## Ti6PtTe2 (P-62m), (10-10) surface, 6.2 Å film
HISS results
remark: doubtful: it includes the strain energy of another functional's geometry
surface energy: 1.44 J/m2

## rhombohedral Co2Cu3Al2(11-20) (R3m, no. 160), 6.5 Å film
PBEsol results
surface energy: 1.63 J/m2

## Ta2AuAl (P4mm), (110) surface, 4.0 Å film
r2SCAN+SOC results
remark: doubtful: it includes the strain energy of another functional's geometry
surface energy: 2.01 J/m2

## orthorhombic MgH2OCl2(100) (Pnma, no. 62), 13.2 Å film
MACE-MPA-0 (machine-learned potential) results
surface energy: 0.16 J/m2